Simulation summary

TlSrO2Cl [P21/m, No. 11] by hybrid DFT (HSE06) => calculated direct gap Eg^dir 3.83 eV, calculated SOC-corrected band gap 3.39 eV, calculated minimum direct band gap with spin-orbit coupling 3.84 eV
Ba-Au-Al compound BaAu6Al [P4/mmm, No. 123] by DFT (r2SCAN) => real part of the dielectric function at 633 nm -11, imaginary part of the dielectric function at 633 nm 10
HfTaMoO6 [P-31c] by r2SCAN+U => magnitude of the spin contribution to the molybdenum magnetic moment in the presence of SOC 1.85 μ_B
scandium tantalum iridium boride Sc2TaIr5B2 [P4/mbm, No. 127] by DFT (r2SCAN) => L* value 77, a* value 0.00, b* (CIELAB color) 1, CIELAB chroma C* 1
Cs2Cr2UO9(NO3)2 [P-1, No. 2] by DFT (r2SCAN) => electron DOS effective mass 18 m_0, NC (300 K) 1.9e+21 cm^-3, energy difference between the first and second conduction bands 0.13 eV, hole DOS effective mass 19 m_0, valence-band effective DOS at room temperature 2.2e+21 cm^-3, energy separation ΔE to the next valence band 0.00 eV
hafnium nickel germanide HfNi5Ge [P4/mmm, No. 123] by hybrid DFT (HSE06) => calculated Eg 0.0 eV
Ir-Au-Zn compound IrAu2Zn8 [Immm, No. 71] by DFT (r2SCAN) => absorption cross section per particle volume (C_abs/V) for a small sphere immersed in water, 400 to 700 nm 17 μm²/μm³, absorption cross section per particle volume (C_abs/V) for a small sphere immersed in water, 700 to 1350 nm 3.7 μm²/μm³
Cs2NaAsS4 [C2/m, No. 12] by r2SCAN+rVV10 shifted to the HSE06 gap => direct absorption edge (α = 1 μm⁻¹) 3.24 eV, calculated onset energy in excess of the band gap Eg 0.13 eV, direct absorption edge (α = 10 μm⁻¹) 3.89 eV, direct contribution to the absorption coefficient at 589 nm 0.00 per μm, η_max of an ideal 0.5 μm thick solar cell (direct transitions only) 2.5 %